Computed values

orthorhombic magnesium sulphide (Pmmn, #59), neutral Va(S) (site 1 of 2), 72-atom supercell, S-rich conditions / r2SCAN meta-GGA / defect formation energy 4.79 eV
ZrAsS (C2/m), neutral Zr vacancy, 30-atom cell, from the pure elements / HSE06 hybrid DFT (remark: doubtful: it includes the strain energy of another functional's geometry) / defect formation energy 6.78 eV
orthorhombic Pd6Au5Al (Immm, #71), neutral Va(Pd) (next to 2 Al, 6 Au and 5 Pd), vs. pure elements, 24 atoms/cell / optPBE-vdW (remark: doubtful: it includes the strain energy of another functional's geometry) / defect formation energy 0.88 eV
tetragonal Pd5Sn7 (I4mm, #107), neutral Va(Pd) (5-fold site), 36-atom supercell, Sn-rich conditions / GGA-PBEsol / defect formation energy -0.01 eV
monoclinic CdInGaSe2Te2 (C2, #5), neutral Ga(In), vs. pure elements, 35 atoms/cell / DFT-LDA (remark: doubtful: it includes the strain energy of another functional's geometry) / defect formation energy 0.13 eV
trigonal Mg3Y3CuZnGa (P3, #143), neutral C(i), vs. pure elements, 27 atoms/cell / HSE06 hybrid DFT (remark: doubtful: it includes the strain energy of another functional's geometry) / defect formation energy 0.57 eV
trigonal Hf3Zr2Se6Te4 (P3m1, #156), neutral Va(Zr) (site 2 of 2), vs. pure elements, 45 atoms/cell / HSE06+D3(BJ) (remark: doubtful: it includes the strain energy of another functional's geometry) / defect formation energy 5.57 eV
tetragonal Zr2NiAl8 (P4/mmm, #123), neutral Va(Al) (site 3 of 3), vs. pure elements, 44 atoms/cell / r2SCAN meta-GGA (remark: doubtful) / defect formation energy 1.44 eV